Computed values

Formula	Case	Method	Remark	Result
4L GaS (AbbA/BccB/CbbC/BccB)	stacking notation starts at the bottom, capitals mark anions	LDA	not checked against measurements	lattice constant (fixed at the lone layer's) 3.532 Å; electrostatic potential step (vacuum above minus below) -22.9 mV; out-of-plane 2D polarization (positive upward) -0.203 pC/m
CuSbP2S6 monolayer isostructural with monolayer CuInP2S6	upward-pointing dipole, relaxed from a polar starting structure	PBEsol	not checked against measurements; another form is lower than the polar one	lattice constant 6.160 Å; thickness between its outer atomic planes 3.42 Å; out-of-plane 2D polarization (positive upward) 2.38 pC/m; electrostatic potential step (vacuum above minus below) 0.269 V
bilayer of BiTeCl (Te-Bi-Cl from the bottom) sliding from AbC AcB to AbC BaC stacking	stacking notation starts at the bottom, capitals mark anions	optB86b-vdW	not checked against measurements	lattice constant (fixed at the lone layer's) 4.236 Å; change in the electrostatic potential step (vacuum above minus below) 43.8 mV; switchable 2D polarization (half the magnitude of the change in the vertical dipole per area) 0.194 pC/m
bilayer of GaSe-type GaInSe2 (Se-Ga-In-Se from the bottom) on GaSe-type GaInSe2 (Se-In-Ga-Se from the bottom) sliding from AbbA BaaB to AbbA CbbC stacking	stacking notation starts at the bottom, capitals mark anions	rev-vdW-DF2	not checked against measurements	lattice constant (fixed at the lone layer's) 3.904 Å
a bilayer of SnSSe (Se-Sn-S from the bottom) on ZrS2 sliding from AbC AbC to AbC BcA stacking	sites lettered from the bottom, anions in capitals, strained to a common lattice	LDA	not checked against measurements	lattice constant 3.650 Å; change in the electrostatic potential step (vacuum above minus below) -88.8 mV; switchable 2D polarization (half the magnitude of the change in the vertical dipole per area) 0.393 pC/m; sliding barrier (out of AbC AbC stacking) 26.46 meV per unit cell; sliding barrier per area (out of AbC AbC stacking) 2.293 meV/Å²; sliding barrier (out of AbC BcA stacking) 2.65 meV per unit cell
6-layer stack of BN in Ab Ca Ab Ca Ab Bc stacking	stacking notation starts at the bottom, capitals mark anions	optB86b-vdW	not checked against measurements	lattice constant (fixed at the lone layer's) 2.510 Å; electrostatic potential step (vacuum above minus below) 145.7 mV; out-of-plane 2D polarization (positive upward) 1.29 pC/m
bilayer of GaSe-type GaInSe2 (Se-In-Ga-Se from the bottom) on ZrSe2 sliding from AbC AccA to AbC BaaB stacking	bottom-up stacking notation, uppercase anions, strained into a commensurate 1×1 cell	optB86b-vdW	not checked against measurements	lattice constant 3.826 Å; change in the electrostatic potential step (vacuum above minus below) -84.9 mV; switchable 2D polarization (half the magnitude of the change in the vertical dipole per area) 0.376 pC/m
bilayer of H-WSTe (S-W-Te from the bottom) on H-WSTe (Te-W-S from the bottom) sliding from AbA BaB to AbA CbC stacking	stacking notation starts at the bottom, capitals mark anions	optB86b-vdW	not checked against measurements	lattice constant (fixed at the lone layer's) 3.343 Å